DFT results

Ba₂Ir₃RhGa₁₀ in Cm by HSE (remark: doubtful: the cell and its end members may not have kept one structure) -> BaIr₂Ga₅–BaRh₂Ga₅ mixing energy (Immm endmembers as reference) -0.195 meV atom⁻¹